Calculated properties

Formula	Symmetry	System	Method	Remark	Result
Ni/V(110), single adatom at a close-packed step	-	-	transition-state theory on PBEsol	the same calculation in r2SCAN+rVV10 missed its lab check on barriers; the adatom is metastable, as it's lower once it enters or rearranges the surface	rate per path of hopping along the step's foot (25 °C) 2.4e+06 s⁻¹; rate per path of hopping along the step's foot (100 °C) 3.9e+07 s⁻¹; rate per path of hopping along the step's foot (250 °C) 9.4e+08 s⁻¹; rate per path of hopping along the step's foot (400 °C) 5.5e+09 s⁻¹
atom of iodine bound to the silicon-terminated (110) face of Mo3Si already covered with 3.7 N(CH3)2 units per square nanometer	-	simulation cell of 1.35 nm² in the surface plane	rev-vdW-DF2	the search may have missed a lower arrangement of the layer	net Bader charge on the adsorbate -0.46 e; work function change on adsorption 0.53 eV; highest harmonic wavenumber of the adsorbate 103 cm-1
HfZrO4	Pc	C on O's site next to F on O's site, polar orthorhombic phase, Hf and Zr in alternate (001) planes, charge -2, spin 1/2, on the O site with 1 Hf and 2 Zr at a mean 2.11 Å and the O site with 2 Hf and 2 Zr at a mean 2.19 Å, about C1 symmetry, nucleus: O with 2 Zr at 2.01 to 2.20 Å and 1 Hf at 2.08 Å, 2.2 Å from the atom with the most spin	r2SCAN on HSE06 geometries	in a test radical the isotropic part was over 25% off the all-electron value	isotropic ¹⁷O hyperfine coupling a -9.57 MHz; axial ¹⁷O hyperfine coupling b (A∥ = a + 2b) -3.64 MHz
bare Ta(110)	-	surface Ta atom (bonded to 10 Ta, and to N of the adsorbate; 0.1 Å above the adsorbate-free surface's top heavy atom) beside intact adsorbed aniline, coverage 0.81 per nm²	RPBE ΔSCF on r2SCAN+rVV10 geometries	its lab check passed, but had no case like this	core-level Ta 4f7/2 binding energy (from the Fermi level, calibrated to one measured line) 22.14 eV; core-level Ta 4f7/2 binding-energy shift (relative to the substrate's own line) 0.58 eV
shorted metal-ferroelectric-metal structure of Pca2_1 Hf0.5Zr0.5O2(001) with Ti-terminated TiB2(0001) as top and bottom electrodes	-	8 cation planes thick, ordered alloy, AlB2-type TiB2 strained to fit the film, abrupt single-domain model, polarization counted from cubic fluorite, polarized from bottom to top, with one O moved from the film's outermost layer into the electrode at the top interface, one per 79 Å², neutral cell	r2SCAN+rVV10	not checked against measurements	distance from the emptied site to the nearest Zr (after relaxation) 1.98 Å; distance from the emptied site to the nearest O (after relaxation) 2.45 Å; distance from the emptied site to the nearest Hf (after relaxation) 1.91 Å; distance from the moved O to the nearest Ti (after relaxation) 1.91 Å; distance from the moved O to the nearest B (after relaxation) 1.43 Å
gas-phase metathesis (C5H5)Ru(CO)₂(C₂H₅) + SiH(CH3)3 → (C5H5)Ru(CO)₂H + Si(CH2CH3)(CH3)3	-	-	ωB97M-V//ωB97X-D3(BJ)	not checked against measurements	reaction enthalpy at 298 K -69.6 kJ/mol; Gibbs energy of reaction at 100 °C and 1 bar -74.1 kJ/mol; Gibbs energy of reaction at 200 °C and 1 bar -75.2 kJ/mol; Gibbs energy of reaction at 300 °C and 1 bar -76.4 kJ/mol; Gibbs energy of reaction at 400 °C and 1 bar -77.6 kJ/mol
4H-SiC	P63mc	Mg on Si's site next to interstitial C, 4H polytype, charge +1, Cs symmetry, local vibrational mode: the 7th highest of 8, mostly of atoms other than the defect's C and Mg, in a phonon gap	r²SCAN	-	share of the mode's kinetic energy (on a C 1.52 Å from the defect's C) 0.03
amorphous In-Ga-Zn oxide (In:Ga:Zn = 2:3:1)	-	O atom (bonded to 1 In, 1 Ga and 1 Zn; to 2 In, 1 Ga and 1 Zn without the defect; 3.46 Å from the defect) at an O vacancy (charge +2; the missing O was bonded to 3 In and 1 Ga; nearest metals In at 2.4 Å, In at 2.4 Å, In at 2.5 Å, Ga at 2.6 Å and Ga at 2.6 Å)	r²SCAN	not checked against measurements; a learned potential made the glass; includes a lasting rearrangement of the glass; without the cell's charged background, about 0.2 eV higher per unit of positive charge; with the core hole its sign may differ	initial-state O 1s binding-energy shift (relative to its element's mean in the defect-free film) -0.07 eV; initial-state O 1s binding-energy shift (relative to the same atom without the defect) -0.23 eV
amorphous In-Ga oxide (In:Ga = 1:5)	-	O atom (bonded to 1 In and 2 Ga; to 1 In and 3 Ga without the defect; 2.70 Å from the defect) at an O vacancy holding two H (charge 0; as two H on metals; the missing O was bonded to 3 Ga; nearest metals Ga at 2.0 Å, Ga at 2.1 Å, Ga at 2.5 Å, Ga at 3.4 Å and In at 3.5 Å)	LAK on r2SCAN geometries	such values missed their lab check; a learned potential made the glass	quadrupole coupling C_Q of ¹⁷O 5.73 MHz
intermediate in the aqueous cleavage of the Ga-O bond of Ga(OH)2(H2O)-OZn(OH)(H2O)2 (a cluster model of an oxide of In, Ga, Zn or Sn, such as IGZO or ITO) by HF	-	3 further explicit waters, etchant at 1 mol/L, a path on which the metal first binds the new group; at this point: with the bond whole and a new group other than water on the metal	ωB97M-V/SMD//B3LYP-D4	-	Ga-O Wiberg bond order (bond to the leaving group) 0.52; intrinsic atomic orbital charge on the central Ga 1.29 e; Ga-F Wiberg bond order (new bond) 0.37
Al8SbAs7	F-43m	Be on Al's site, an ordered alloy, on the 16e site with 3 As + 1 Sb neighbours at a mean 2.49 Å	r²SCAN	-	Bader charge of the Be atom (defect charge -1) 1.56 e
SiH2Cl2* → SiHCl2* + H* on Co/Si-terminated CoSi(100) with 1.9 EtCp/nm² preadsorbed	-	simulation cell of 1.56 nm² in the surface plane	harmonic transition-state theory on rev-vdW-DF2	this method missed its lab check on clean surfaces' barriers	log10 of the backward rate constant in s⁻¹ (300 °C, per site at unit coverages) 12.4; log10 of the reaction probability per collision from the gas (300 °C, if the layer doesn't block it) 0.0
uncovered InAs(110)	-	band of the In-Cl stretch of Cl bonded to In (one mode per cell) at the reacting site after the step MoO2Cl2 → MoO2Cl* + Cl*, lateral cell size 1.6 nm²	GGA-PBEsol	the product may have lower forms	harmonic wavenumber 313 cm-1
the reaction Hf(NH2)Br4* → HfBr4* + NH2* on Hf/N-terminated HfN(100)	-	-	optB88-vdW//rev-vdW-DF2	the same calculation in rev-vdW-DF2 missed its lab check	activation barrier from the adsorbed reactant 1.04 eV
NF3 adsorbed on bare GaN(10-10)	-	coverage 1.01 per nm², reacted: split into N2 (with N from the surface, on Ga) and 3 × F (on Ga), 3 F-N bonds opened	ωB97M-V//r2SCAN+rVV10	not checked against measurements; other products may be lower	reactive adsorption energy from the gas (negative if exothermic) -10.32 eV
a-InZnO (In:Zn = 1:3)	-	Zn atom (with a share of the trapped electrons; neighbours O at 1.96, 2.06 and 2.08 Å; nearest metal Zn at 2.62 Å; 1.84 Å from the defect) at an O vacancy holding one H (charge -1; as H on metal; the missing O was bonded to 1 In and 3 Zn; nearest metals In at 1.5 Å, Zn at 1.8 Å, Zn at 1.9 Å, Zn at 2.2 Å and In at 3.3 Å)	r²SCAN	a learned potential made the glass; it may ionize in a larger cell; metals trap two of the electrons, and in HSE06 such forms are almost never as stable as charge +1	gain of s electrons in the atom's sphere (relative to the same atom without the defect) 0.07
bromine-doped ZnTe (F-43m) with a dopant concentration of 5.6×10²⁰ atoms/cm³ (3.12% of the tellurium replaced)	-	neutral dopant superlattice, r2SCAN+rVV10 cell parameters of the undoped host	r²SCAN	the same calculation in HSE06 missed its lab check	change from spin-orbit coupling in the optical effective mass (undoped host with as many electrons in rigid bands) 1 %
reaction of H2O2 with Hf(OH)(OSiH3)3 in water to give Hf(OH)(OOH)(OSiH3)2 and SiH3(OH)	-	non-ionized species at 1 mol·L⁻¹ in pure water, solvent not modeled explicitly	DLPNO-CCSD(T)/CBS//B3LYP-D4 plus ωB97M-V/SMD solvation	checked against only a few measurements	Gibbs energy of reaction at 25 °C 10.5 kJ/mol
vapor-phase abstraction reaction of SiCl(CH3)3 with chlorine atoms producing SiCl(CH2)(CH3)2 and HCl	-	-	ωB97M-V//ωB97X-D3(BJ)	this method missed its lab check on activation energies; the saddle lies below the separated products	activation enthalpy at 298 K (from separated reactants, doublet path) -8.4 kJ/mol
amorphous phase of In-Ga-Zn-O with 1:2:1 cation stoichiometry	-	O atom (neighbours Ga at 1.82 Å (which has 4 O), Ga at 1.85 Å (4 O), In at 2.30 Å (4 O); 3.62 Å from the defect) at an O vacancy (charge 0; the missing O was bonded to 1 In and 3 Ga; nearest metals Ga at 1.4 Å, In at 2.0 Å, Ga at 2.3 Å, Ga at 2.6 Å and Ga at 3.5 Å), broadened by 1 eV, energy scale aligned to the experimental peak of ZnO	LAK with a full core hole on r2SCAN geometries	not checked against measurements; a learned potential made the glass	peak cross-section of the O K-edge absorption (1st of 3 peaks) 0.83 Mb; peak cross-section of the O K-edge absorption (2nd of 3 peaks) 0.93 Mb; peak cross-section of the O K-edge absorption (3rd of 3 peaks) 0.70 Mb
gaseous Ti(OtBu)3	-	name: tris(tert-butoxo)titanium	binary-encounter-Bethe (BEB) theory on G0W0 levels//ωB97X-D3(BJ)	not checked against measurements	peak total electron-impact ionization cross section 44.8 Å²; electron energy at the peak of the ionization cross section 76 eV
amorphous phase of In-Ga-Zn-O with 4:1:1 cation stoichiometry	-	In atom (with a share of the trapped electrons; neighbours O at 2.10, 2.13, 2.30 and 2.34 Å; nearest metal In at 3.08 Å; 1.76 Å from the defect) at an O vacancy (charge 0; the missing O was bonded to 4 In; nearest metals In at 1.8 Å, In at 2.0 Å, In at 2.4 Å, In at 2.7 Å and In at 3.6 Å)	r²SCAN	a learned potential made the glass; it may ionize in a larger cell	gain of s electrons in the atom's sphere (relative to the same atom without the defect) 0.14
Ru(C6H6) adsorbed on Al-terminated RuAl(100) precovered with 9.3 Al per nm²	-	1.07 nm² cell	RPBE//rev-vdW-DF2	the same calculation in rev-vdW-DF2 missed its lab check on clean surfaces	formation energy (against Ru(s), CH4(g) and H2(g)) 6.10 eV; change in adsorption energy from the clean surface (positive if weaker) -0.71 eV
clean iridium (111) surface	-	ordered monolayer of the carboxylic acid C8H8O2 (R-COOH → RCOO* + ½ H2, R = benzyl), 2-molecule cell, 4.49 molecules/nm²	optB88-vdW on rev-vdW-DF2 geometries	not checked against measurements; noisy by about 0.05 eV	work function of the uncoated surface 5.78 eV
InN (0001) surface, 2×2, In adatoms, otherwise adsorbate-free	-	reaction CH4(g) → CH3* + H* (dissociative adsorption; CH3 goes to the In rest atom and H to the In adatom) at an adatom and the nearest rest atom (bare In and bare In), 1.30 nm² slab cell	r2SCAN+rVV10	not checked against measurements; its electronic state is in doubt; the surface has already gained unpaired spins	adsorption energy before reaction (negative if bound) -0.32 eV
hydroxylated monoclinic ZrO2(-111), with 4.5 bridging OH per nm²	-	reaction O-H* + AlEt3 → O-AlEt2* + C2H6 (first ligand exchange), periodic cell with a 1.33 nm² cross section	r2SCAN+rVV10	includes a rearrangement of the surface	zero-point correction to the adsorption energy before reaction 0.03 eV
InP	-	Re_In, energetically preferred configuration in each charge state	r²SCAN	-	relaxation volume (charge +2, Fermi level at the valence band top) -6.8 Å³; relaxation volume (charge +2, Fermi level at the conduction band bottom) 20.6 Å³; slope of the formation energy with tensile biaxial strain in the (001) plane (charge +2, Fermi level at the valence band top) 26 meV/%; slope of the formation energy with tensile strain under uniaxial stress along [110] (charge +2, Fermi level at the valence band top) 13 meV/%
tetragonal TiTaN2	#141	Sb diffusion via vacancies, ordered alloy, substitutional on the N site, paired with a N vacancy	PBEsol on r2SCAN geometries	the same calculation in r2SCAN missed its lab check; diffusion in real samples may be far faster	activation energy of diffusion with equilibrium vacancies (against N2) 4.23 eV
sapphire (Al2O3)	-	Mg_Al–Zn_Al, charge +1, spin 3/2, about C1 symmetry, nucleus: O with 2 Al at 1.85 to 1.93 Å, 1 Mg at 1.95 Å and 1 Zn at 1.98 Å, 4.2 Å from the atom with the most spin	HSE	-	net p spin on the atom (in its PAW sphere) 0.296 electrons
α-cristobalite SiO2(101) surface with 4.9 single silanol groups per nm²	-	band of the B-O stretch of O bonded to B and Si (one mode per cell) at the reacting site after the step O-SiMe3* + BCl3 → O-BCl2* + SiMe3Cl (earlier: SiMe3(NMe2) binds at O-H and loses NMe2 as HNMe2), lateral cell size 1.6 nm²	GGA-PBEsol	such values missed their lab check in r2SCAN+rVV10; the product may have lower forms	harmonic wavenumber 1410 cm-1
NO on MeCp-covered Rh(111) (MeCp coverage 1.9 nm⁻²)	-	simulation cell of 1.57 nm² in the surface plane	rev-vdW-DF2	this method missed its lab check on clean surfaces	adsorption energy (negative if bound) -2.78 eV
clean (110) surface of In0.5Ga0.5As	-	Cl atom (in Cl3Si; bonded to Si; one of 3 alike) of reacted SiCl4 (split into Cl3Si (on As) and Cl (on Ga)), adsorbed at an areal density of 0.69/nm²	HSE06 ΔSCF on r2SCAN+rVV10 geometries	its lab check passed, but had no case like this; the alloy is an ordered stand-in; other products may be lower	core-level Cl 2p3/2 binding energy (from the vacuum level of the adsorbate-free surface, calibrated to one measured line) 204.88 eV